{"compound": "Zr2Ge", "space_group": "I4/mcm", "method": "r²SCAN", "resistivity times mean free path, ρλ (along c) [10⁻¹⁶ Ω m²]": 10.63}
{"compound": "AuCu2Sn", "space_group": "I-4m2", "method": "r²SCAN", "resistivity times mean free path, ρλ (along c) [10⁻¹⁶ Ω m²]": 11.20}
{"compound": "ZrWGeSi3", "space_group": "P4mm", "method": "r²SCAN", "resistivity times mean free path, ρλ (along c) [10⁻¹⁶ Ω m²]": 31.25}
{"compound": "lanthanum aluminum germanide", "space_group": "P6/mmm", "method": "PBEsol", "resistivity times mean free path, ρλ (along c) [10⁻¹⁶ Ω m²]": 27.59}
{"compound": "LaSbAs", "space_group": "P-6m2", "method": "r²SCAN", "resistivity times mean free path, ρλ (along c) [10⁻¹⁶ Ω m²]": 20.45}
{"compound": "AgCu3In2", "space_group": "P3m1", "method": "PBEsol", "resistivity times mean free path, ρλ (along c) [10⁻¹⁶ Ω m²]": 9.327}
{"compound": "PtAuNi2Si2", "space_group": "P3m1", "method": "r²SCAN", "resistivity times mean free path, ρλ (along c) [10⁻¹⁶ Ω m²]": 15.19}
{"compound": "WPd4", "space_group": "I4/m", "system": "on the lattice of WNi4", "method": "PBEsol", "resistivity times mean free path, ρλ (along c) [10⁻¹⁶ Ω m²]": 9.069}
{"compound": "CaGaN", "space_group": "P4/nmm", "method": "PBEsol", "resistivity times mean free path, ρλ (along c) [10⁻¹⁶ Ω m²]": 71.01}
{"compound": "Pd2Ga2Al", "space_group": "P-3m1", "method": "PBEsol", "resistivity times mean free path, ρλ (along c) [10⁻¹⁶ Ω m²]": 16.24}
{"compound": "zirconium monocarbide", "space_group": "P6/mmm", "method": "PBEsol", "resistivity times mean free path, ρλ (along c) [10⁻¹⁶ Ω m²]": 13.67}
{"compound": "Ba4SiP", "space_group": "P4/mmm", "method": "r²SCAN", "resistivity times mean free path, ρλ (along c) [10⁻¹⁶ Ω m²]": 40.12}
{"compound": "NbAuAl2", "space_group": "P4/mmm", "system": "on the lattice of NbRhAl2", "method": "r²SCAN", "resistivity times mean free path, ρλ (along c) [10⁻¹⁶ Ω m²]": 16.28}
{"compound": "MgLaY", "space_group": "I4mm", "method": "r²SCAN", "resistivity times mean free path, ρλ (along c) [10⁻¹⁶ Ω m²]": 42.50}
{"compound": "Y2In2Se", "space_group": "R-3m", "method": "r²SCAN", "resistivity times mean free path, ρλ (along c) [10⁻¹⁶ Ω m²]": 25.73}
{"compound": "Cd2Cu", "space_group": "P4/mmm", "method": "PBEsol", "resistivity times mean free path, ρλ (along c) [10⁻¹⁶ Ω m²]": 10.66}